Computed values

Ca2Cr3O8 (space group C2/m), (110) surface, 5.1 Å film / DFT (PBEsol) (remark: doubtful) / largest on-site spin moment: 2.444 μB